Calculated properties

1. beta-LiAlH4, +2% uniaxial strain parallel to [001]: PET-OMAD-S+D3(BJ) (machine-learned potential) strain energy 0.497 meV atom⁻¹, axial stress under uniaxial loading (tensile positive) 0.995 GPa
2. MgCdHg2Te4 (Pmm2), +1.5% uniaxial strain along [001]: r²SCAN strain energy 0.543 meV atom⁻¹, axial stress under uniaxial loading (tensile positive) 0.352 GPa
3. rutile HfO2 (P42/mnm), -3% uniaxial strain along [100], other dimensions held: PBEsol strain energy 10.45 meV atom⁻¹, axial stress under uniaxial loading (tensile positive) -8.534 GPa
4. Fe5Co2Ni3 (#10), -1% uniaxial strain parallel to [010]: PET-OMat-S (machine-learned potential) strain energy 0.460 meV atom⁻¹, axial stress under uniaxial loading (tensile positive) -1.438 GPa